Simulation summary

rhombohedral Ga2PtBa4 (space group R-3m) by DFT-r2SCAN => V/N 42.3 Å³/atom
cubic Zn7Ag (space group Fm-3m) by DFT-r2SCAN => mass density 8.02 g/cm³, decomposition energy (negative if stable) 52 meV per atom, cohesion energy 1.61 eV/atom, DOS at EF 0.28 per eV per atom